{"compound": "free-standing hexagonal BN monolayer with one N atom replaced by Al", "method": "r2SCAN+rVV10", "remark": "the same atoms are lower as another defect; depends on the cell's size; a lower bound, as the guest's own compounds aren't counted; not checked against measurements", "energy of formation when neutral, boron-rich, taking aluminum from its fcc crystal [eV]": 6.67, "energy of formation when neutral, nitrogen-rich, taking aluminum from its fcc crystal [eV]": 9.36}
{"compound": "disilicon dinitride oxide (Si₂N₂O)", "space_group": "Cmc2₁, orthorhombic", "system": "vacancy–carbon defect pair (V_O–C_N), defect charge 0, C1 point symmetry", "method": "RPBE at r2SCAN's lattice", "⟨d(C–Si)⟩ over 3 Si neighbors of the defect C [Å]": 1.831}
{"compound": "tantalum mononitride (TaN)", "space_group": "P6̄m2, hexagonal", "system": "WC structure, under uniaxial tensile stress along [0001]", "method": "r2SCAN", "remark": "past the first instability in r2SCAN", "transverse strain along [21̄1̄0] at 32.5% tensile strain [%]": -1.8, "transverse strain along [21̄1̄0] at 35% tensile strain [%]": -1.8, "transverse strain along [21̄1̄0] at 37.5% tensile strain [%]": -2.0}
{"compound": "B2 ScCu", "space_group": "Pm3̄m, cubic", "system": "monocrystalline with (001) top facet, current flow along [100], zero surface specularity", "method": "r2SCAN + a Boltzmann size-effect model", "remark": "not checked against measurements; its bulk resistivity comes from a calculation that missed its lab check", "line resistivity at 295 K (5 nm CD, aspect ratio 1) [μΩ-cm]": 33.1, "line resistivity at 295 K (10 nm CD, aspect ratio 1) [μΩ-cm]": 27.7, "line resistivity at 295 K (20 nm CD, aspect ratio 1) [μΩ-cm]": 25.1}
{"compound": "amorphous phase of In-Ga-Zn-O with 1:2:1 cation stoichiometry", "system": "Ga atom (bonded to 4 O; 2.55 Å from the defect) at an O vacancy holding two H (charge +2; as one H on metal and a hydroxyl; the missing O was bonded to 1 In, 2 Ga and 1 Zn; nearest metals Ga at 1.7 Å, Ga at 2.2 Å, In at 2.4 Å, Zn at 2.5 Å and Zn at 3.6 Å)", "method": "HSE06 on r2SCAN geometries", "remark": "such values missed their lab check; a learned potential made the glass; the sign means little, as η is near 1", "nuclear quadrupole coupling constant C_Q of ⁷¹Ga [MHz]": 19.4}
{"compound": "Si3Ge (P-4m2) with Sn on 4.17% of the Si sites (1.5×10²¹ cm⁻³)", "system": "ordered alloy, periodic array of neutral dopants, site beside 2 Si and 2 Ge, at the undoped r2SCAN lattice, site symmetry mm2, no spin-orbit coupling", "method": "LAK on r2SCAN geometries", "remark": "not checked against measurements; another form is close in energy, and other methods may prefer it", "free carriers per dopant in the host bands": 0.00}
{"compound": "adsorbed PH on Rh(211)", "method": "RPBE//rev-vdW-DF2", "remark": "the same calculation in rev-vdW-DF2 missed its lab check", "formation energy relative to PH₃(g) and H₂(g) [eV]": -2.32}
{"compound": "cobalt disilicide (CoSi₂)", "space_group": "Fm3̄m, cubic", "system": "(111) face, outer planes as cut: Si/Co/Si/Si at depths of 0.0/0.8/1.5/3.1 Å", "method": "RPBE//rev-vdW-DF2", "remark": "not checked against measurements", "electron work function [eV]": 5.0, "experimental value": "CoSi2 (Fm-3m): work function = 4.4 eV"}
{"compound": "ion-pair production in the gas phase (e + CrF₄ → CrF₃⁺ + F⁻ + e)", "method": "r2SCAN-D4//ωB97X-D3(BJ)", "remark": "not checked against measurements", "thermodynamic threshold (T = 0 K) [eV]": 11.91}
{"compound": "silicon carbide (SiC)", "space_group": "P6₃mc, hexagonal", "system": "(0001) 1SSF(3,1), 4H stacking, Zhdanov sequence taken in the direction of the Si face, electron density of 2×10²⁰ /cm³ in the conduction band", "method": "PBEsol on r2SCAN geometries", "remark": "not checked against measurements", "planar fault energy [mJ/m²]": -0.2}
{"compound": "O vacancy occupied by a single H atom in amorphous In-Ga-Zn-O (In:Ga:Zn = 3:1:2)", "system": "defect charge state -1, H forming bonds of 1.60 Å with Ga and of 2.22 and 2.39 Å with In, minimum H–O separation 2.49 Å", "method": "r2SCAN", "remark": "a learned potential made the glass; this method's wavenumbers just missed their lab check", "highest harmonic vibrational frequency of H [cm-1]": 1716, "Q_B(H) [e]": -0.49}
{"compound": "silicon (Si)", "system": "copper substitutional (Cu_Si), charge +1, spin 1, about C3v symmetry, nucleus: Si with 4 Si at 2.36 Å, 7.7 Å from the atom with the most spin, mean of 6 alike", "method": "HSE06", "remark": "the ground state is unsure; the isotropic part lacks core polarization", "²⁹Si Fermi contact term [MHz]": -2.02, "anisotropic HF interaction constant b for ²⁹Si (defined by A∥ = a + 2b) [MHz]": -0.98}
{"compound": "gaseous (CH2SiH2)2", "system": "name: 1,3-disilacyclobutane", "method": "ωB97X-D3(BJ)", "sum of Hirshfeld atomic charges within each CH₂ group [e]": -0.19, "sum of Hirshfeld atomic charges within each SiH₂ group [e]": 0.19}
{"compound": "bare NiSi(010), in the setting Pnma, whose b is the shortest axis", "system": "surface Si atom (bonded to 4 Ni and Si, and to Si of the adsorbate; 0.1 Å above the adsorbate-free surface's top heavy atom) beside reacted SiCl4 (split into Cl3Si (on Ni and Si) and Cl (on Si)), coverage 0.89 per nm²", "method": "r2SCAN ΔSCF on r2SCAN+rVV10 geometries", "remark": "its lab check passed, but had no case like this; the thin slab distorts; the surface is metastable, as it has a lower form; other products may be lower", "Fermi-referenced Si 2p3/2 XPS binding energy calibrated to a single measured peak [eV]": 99.17, "silicon 2p3/2 core-electron binding energy shift (ΔCEBE) from the same level in the substrate [eV]": -0.40, "initial-state component of the Si 2p3/2 binding energy shift with respect to the substrate line [eV]": -0.44, "relaxation contribution to the Si 2p3/2 chemical shift with respect to the substrate peak [eV]": 0.04}
{"compound": "an isolated pair of neutral Ta and Os atoms", "system": "lowest electronic state found, classical scattering by the repulsive part of the potential, by centre-of-mass energy", "method": "scalar-relativistic PBE0", "remark": "not checked against measurements", "transport cross-section σ_tr at E = 100 eV [Å²]": 4.96, "transport cross-section σ_tr at E = 300 eV [Å²]": 3.46, "transport cross-section σ_tr at E = 1000 eV [Å²]": 2.13, "transport cross-section σ_tr at E = 3000 eV [Å²]": 1.27}
{"compound": "Ru(tmm) adsorbed on Ru(0001) precovered with 11.8 O per nm²", "system": "1.02 nm² cell, tmm: trimethylenemethane", "method": "rev-vdW-DF2", "d_min(Ru_ads-Ru_surf) [Å]": 2.54, "maximum Ru-C bond length within the adsorbate [Å]": 2.23, "maximum C–C bond distance in the adsorbate [Å]": 1.44}
{"compound": "gas-phase reaction La(OtBu)3 → La(OH)(OtBu)2 + Me2C=CH2", "method": "transition-state theory on PBE0-D3(BJ)", "remark": "not checked against measurements", "log10 of the HPL rate constant k∞ in s⁻¹ at 200 °C": -16.2, "log10 of the HPL rate constant k∞ in s⁻¹ at 300 °C": -10.9, "log10 of the HPL rate constant k∞ in s⁻¹ at 400 °C": -7.3}
{"compound": "water-induced Si–O bond scission in aqueous Si(OH)₃-OSiH₃ (a molecular model of SiO₂)", "system": "1 further explicit water, in pure water, an alternative to the lowest path found, associative path", "method": "ωB97M-V/C-PCM//B3LYP-D4", "remark": "this method missed its lab check", "ΔG‡ at 25 °C (maximum rise in G from the reactants or any prior minimum) [kJ mol⁻¹]": 117.3}
{"compound": "amorphous SiO2 with 4.1 OH per nm²", "system": "reaction O-H* + MoCl5 → O-MoCl4* + HCl at a full inhibitor layer of tris(dimethylamino)(methyl)silane (bound by SiMe(NMe2)3 + H* → SiC5H15N2* + C2H7N; 1.4 per nm²), 1.45 nm² cell", "method": "r2SCAN+rVV10", "remark": "not checked against measurements; from a constrained structure, not a true saddle; one patch of a glass that a learned potential made; the adsorbed precursor is ionized, so this holds only at about one per cell; the slab has a lower form", "barrier height measured from the adsorbed state [eV]": 0.70}
{"compound": "gaseous WCl3(NH2)⁻", "system": "quartet, anion of: amidotrichlorotungsten", "method": "r2SCAN-D4//ωB97X-D3(BJ)", "remark": "the doublet is spin-contaminated, so the true gap may differ much", "ΔE_elec (doublet − quartet) [eV]": 0.23}
{"compound": "amorphous Al₂O₃ with 7.2 OH per 100 Å² of surface", "system": "reaction Mo(C6H6)2 → Mo(C6H6)* + C6H6, A = 1.11 nm², P = 10 Pa", "method": "transition-state theory on optB88-vdW//r2SCAN+rVV10", "remark": "r2SCAN+rVV10 missed its lab check on sticking probabilities; a higher saddle may lie on the way; a lower path may exist; a structure isn't fully relaxed; an upper limit; one patch of a glass that a learned potential made; other bonds change too; the slab has a lower form", "log10 of the site-normalised net rate (s⁻¹) at 150 °C, parallel reactions not considered": -6.9, "log10 of the site-normalised net rate (s⁻¹) at 250 °C, parallel reactions not considered": -5.4, "log10 of the site-normalised net rate (s⁻¹) at 350 °C, parallel reactions not considered": -4.4, "log10 of the site-normalised net rate (s⁻¹) at 450 °C, parallel reactions not considered": -3.6}
{"compound": "substrate-free 1L-GaSe with one adsorbed Se atom", "method": "r2SCAN+rVV10", "remark": "the same atoms are lower as another defect; not checked against measurements", "binding energy of the free neutral atom to the sheet (positive if bound) [eV]": 1.12}
{"compound": "HF-mediated Si–O bond scission in the SiO₂ model cluster Si(OH)₃-OSiH₃ in water", "system": "no further explicit waters, etchant at 1 mol/L, an alternative to the lowest path found, associative path", "method": "LC-ωPBE-D3(BJ)/SMD//B3LYP-D4", "remark": "this method missed its lab check", "ΔG‡ at 25 °C (maximum rise in G from the reactants or any prior minimum) [kJ mol⁻¹]": 97.9}
{"compound": "gas-phase dissociative ionization e⁻ + AlH2(OEt) → AlH(OEt) + H⁺ + 2 e⁻", "method": "B2GP-PLYP-D3(BJ)//ωB97X-D3(BJ)", "remark": "not checked against measurements", "thermodynamic threshold (T = 0 K) [eV]": 17.09}